Simulation summary

reactant complex of the gas-phase oxidative addition Ru(C2H5)Cp(CO) + HF → RuH(C2H5)CpF(CO), 2S+1 = 1 by ωB97X-D3(BJ) → F-H distance (bond that the reaction breaks) 0.95 Å, F-H Mayer bond order (bond that the reaction breaks) 0.89, Ru-F distance (bond that the reaction forms) 3.33 Å, Ru-F Mayer bond order (bond that the reaction forms) 0.00, Ru-H distance (bond that the reaction forms) 2.40 Å, Ru-H Mayer bond order (bond that the reaction forms) 0.05
gas-phase oxidative addition of HF to RhCl(CO) to form RhHClF(CO) by ωB97X-D3(BJ) → F-H distance (broken bond, in the product) 2.57 Å, F-H Mayer bond order (broken bond, in the product) 0.00, Rh-F distance (new bond in the product) 1.92 Å, Rh-F Mayer bond order (new bond in the product) 0.69, Rh-H distance (new bond in the product) 1.49 Å, Rh-H Mayer bond order (new bond in the product) 0.91